[PBE] Sc₂Se₂Te, 2D form, under an in-plane biaxial strain of -0.75%: average distance from each atom to its closest neighbor = 2.748 angstrom, vertical distance between the top and bottom atoms = 6.521 angstrom, shortest Sc–neighbor distance in the first coordination shell = 2.623 angstrom, first-shell Sc bond distance (max.) = 2.879 angstrom
[PBEsol] GaAlAs2 (Cm), +1.6% biaxial strain in the (100) plane, other dimensions held: average distance from each atom to its closest neighbor = 2.485 angstrom, shortest Al–neighbor distance in the first coordination shell = 2.482 angstrom, first-shell Al bond distance (max.) = 2.488 angstrom
[r²SCAN] TiSn3S8, sheet: average distance from each atom to its closest neighbor = 2.519 angstrom, vertical distance between the top and bottom atoms = 2.951 angstrom, unit cell dimension a = 3.609 angstrom, length of lattice vector b = 12.61 angstrom, average distance from the Ti site to its 6 nearest neighbors = 2.470 angstrom
[PBE] Cu7GeSi (P3m1), on the lattice of Co7GeSi: average distance from each atom to its closest neighbor = 2.402 angstrom, average distance from the Cu site to its 14 nearest neighbors = 2.599 angstrom
[PBE] HfSnTe₄, 2D form: average distance from each atom to its closest neighbor = 2.912 angstrom, vertical distance between the top and bottom atoms = 3.551 angstrom, unit cell dimension a = 3.985 angstrom, length of lattice vector b = 7.255 angstrom, average distance from the Te site to its 3 nearest neighbors = 2.952 angstrom
[PBE] Hf2Ti2Si3Ge (Pm), +3.6% shear strain between [001] and [010]: average distance from each atom to its closest neighbor = 2.544 angstrom, shortest Ge–neighbor distance in the first coordination shell = 2.539 angstrom, first-shell Ge bond distance (max.) = 2.897 angstrom
[PBEsol] ordered Ge₀.₂₅Si₀.₇₅O₂ (#12), uniaxial ε_[001] = +2%, ε⊥ = 0: average distance from each atom to its closest neighbor = 1.789 angstrom, shortest Ge–neighbor distance in the first coordination shell = 1.872 angstrom, first-shell Ge bond distance (max.) = 1.928 angstrom
[PBE] CuGeO₂, 2D form: average distance from each atom to its closest neighbor = 1.980 angstrom, vertical distance between the top and bottom atoms = 1.380 angstrom, unit cell dimension a = 3.779 angstrom, average distance from the Ge site to its 4 nearest neighbors = 2.140 angstrom
[PBE] Mg3HgO4 (Cmmm), -2.25% biaxial strain in the (100) plane, other dimensions held: average distance from each atom to its closest neighbor = 2.120 angstrom, shortest O–neighbor distance in the first coordination shell = 2.057 angstrom, first-shell O bond distance (max.) = 2.374 angstrom
[PBE] In2CO (R-3m), -2.4% uniaxial strain along [0001], other dimensions held: average distance from each atom to its closest neighbor = 2.365 angstrom, shortest O–neighbor distance in the first coordination shell = 2.453 angstrom, first-shell O bond distance (max.) = 2.453 angstrom
[PBE] WCrO₄ (#71), +1.5% shear deformation between [001] and [010]: average distance from each atom to its closest neighbor = 1.957 angstrom, shortest O–neighbor distance in the first coordination shell = 1.930 angstrom, first-shell O bond distance (max.) = 2.020 angstrom
[PBE+D3(BJ)] WS2 (P63/mmc), +1.5% shear strain between [11-20] and [0001]: average distance from each atom to its closest neighbor = 2.406 angstrom, shortest S–neighbor distance in the first coordination shell = 2.406 angstrom, first-shell S bond distance (max.) = 2.408 angstrom
[PBE] Sr₃SnO (#221), keeping the Ca₃SnO lattice: average distance from each atom to its closest neighbor = 2.622 angstrom, average distance from the Sr site to its 2 nearest neighbors = 2.421 angstrom
[PBEsol] gamma-dicalcium silicate (#62), +2.4% equibiaxial strain in (010), other strain components zero: average distance from each atom to its closest neighbor = 1.851 angstrom, shortest Si–neighbor distance in the first coordination shell = 1.648 angstrom, first-shell Si bond distance (max.) = 1.675 angstrom
[PBEsol] alpha-lithium aluminum hexahydride, uniaxial ε_[0001] = +3%, ε⊥ = 0: average distance from each atom to its closest neighbor = 1.800 angstrom, shortest H–neighbor distance in the first coordination shell = 1.749 angstrom, first-shell H bond distance (max.) = 2.077 angstrom
[PBE] ordered Hf₀.₅Zr₀.₅N (#187), keeping the HfTiN₂ lattice: average distance from each atom to its closest neighbor = 2.199 angstrom, average distance from the Zr site to its 6 nearest neighbors = 2.215 angstrom